DFT results

compound  system  theory  mean bond length from Sr to the ligand's sulfuryl O [Å]  average Sr–O distance to the hydroxo ligands [Å]  average Sr–OH₂ bond length [Å]  H-bond count with outer waters (solute as donor)  number of HOH···solute hydrogen bonds from the outer waters
aqueous [Sr(SO4)(OH)(H2O)5]⁻ ion  dodecahedral, singlet, ligand bound by 2 sulfuryl O; ligand, in any protonation state: sulfate  B3LYP-D4/C-PCM with 12 explicit outer waters  2.633  2.551  2.688  6  10